DFT results

Within r2SCAN+rVV10, the reaction 1/2 S2(g) → S(surface) on S adsorbed on clean Mo(110), coverage 10.7 nm⁻² (cell area 0.84 nm²) (remark: this method missed its lab check) is found to have an integral reaction energy at this coverage, averaged from zero coverage of -3.23 eV and a mean ΔE$_{rxn}$ from 7.2 nm⁻² up to this coverage of -2.04 eV. Within r2SCAN+rVV10, a 180°-twisted SnS$_2$ bilayer with AbC AcB stacking (site order bottom to top, uppercase = anion, symmetric double-gate doping, T$_{el}$ = 300 K, fixed ions, ΔV = V$_{vac}$(top) − V$_{vac}$(bottom), each extrapolated to the midplane of the outermost atoms) (remark: this method missed its lab check) is found to have a potential step at an n-type carrier density of 3×10¹³ cm⁻² of -21.9 mV. dangling bond on a silicon atom with two nitrogen and one oxygen nearest neighbors, in the vicinity of the Si$_2$N$_2$O/Si(001) interface (depth 3.5 Å in a-Si$_2$N$_2$O from interface 1, Fermi level at the Si valence-band maximum, referenced to H$_2$ molecules) was studied in HSE06 (remark: one site in one model; not checked against measurements), where its E$_f$ from the H-passivated site, q = +1 equals 2.26 eV, its E$_f$ from the H-passivated site, q = 0 equals 1.81 eV and its E$_f$ from the H-passivated site, q = -1 equals 3.17 eV. Within RPBE//PBE0-D3(BJ), the gas-phase reaction cyclo[C(CH(CH3)2)CH2CH2C(CH3)CHCH] → cyclo[C(CH3)CH2CH2C(CHCH3)CHCH] + CH3 is found to have a reaction enthalpy at 298 K of 223.1 kJ/mol. P at the C position neighboring an interstitial H atom in 4H-silicon carbide (4H polytype, charge 0, on the C site with 4 Si at 1.89 Å, atom: C with 4 Si at 1.86 to 1.89 Å, 2.3 Å from the defect) was studied in HSE06 ΔSCF on r2SCAN geometries (remark: such values missed their lab check), where its C 1s binding energy shift with respect to the corresponding site in the pristine bulk equals -0.37 eV and its ΔE$_B$(C 1s) relative to the perfect-crystal C site average equals -0.34 eV. the gas-phase reaction Cr(CO)5(CNMe) → Cr(CO)5 + CNMe (CNMe: methyl isocyanide) was studied in a collision-limit estimate on ωB97M-V//PBE0-D3(BJ) (remark: not checked against measurements), where its log10 k$_∞$ (s⁻¹), upper bound, 200 °C equals -0.9, its log10 k$_∞$ (s⁻¹), upper bound, 300 °C equals 2.5 and its log10 k$_∞$ (s⁻¹), upper bound, 400 °C equals 4.9. The recoil ejection of F from the surface of Si0.5Ge0.5(100)-(2×1), with one H on each dimer atom, then modified (H replaced by F: 0.8 per nm²) (T = 0 K, cell area A = 1.22 nm², outward recoil ⊥ surface, F bound to 1 surface Si, height −0.06 Å relative to the topmost atom) was studied in r2SCAN, where its r(F–Si) of the bond to the substrate prior to the kick equals 1.62 Å and its q$_{Bader}$ of the kicked F (before the kick) equals -0.86 e. Within r2SCAN on HSE06 geometries, an interstitial H atom neighboring an interstitial H atom in α-alumina [R$\bar{3}$c] (+1 charge state, S = 1/2, symmetry close to C1) (remark: this charge is never the stable one) is found to have a sum of Al atomic spin populations of 0.01 electrons, a sum of H atomic spin populations of 0.55 electrons and a sum of O atomic spin populations of 0.44 electrons.